Calculated properties

With B2GP-PLYP-D3(BJ)//ωB97X-D3(BJ), we obtain for gaseous RhOBr2 (name: dibromooxorhodium) a quartet-state electronic energy with respect to the doublet state of 1.02 eV.
With PBE0-D3(BJ)//ωB97X-D3(BJ), we obtain for gaseous Fe(CO)3(SMe2)⁺ (doublet, cation of: tricarbonyl(dimethyl sulfide)iron) (remark: a ground state's spin is unsure) a quartet-state electronic energy with respect to the doublet state of 0.05 eV.